Calculated properties

With r2SCAN on r2SCAN+rVV10 geometries, we obtain for a surface Hf atom (bonded to 6 O, and to F of the adsorbate; 1.1 Å below the adsorbate-free surface's top heavy atom) beside reacted MoF6 (split into F5MoO (with O from the slab, on Hf) and F (on Hf)) on surface-hydroxylated m-HfO2(001) (7.6 OH_br/nm²) (adsorbate coverage of 0.95 per nm²) (remark: other products may be lower) a Bader charge of Hf (ground state) of 2.68 e and a Bader charge of Hf (with the core hole, counting its charge) of 2.85 e.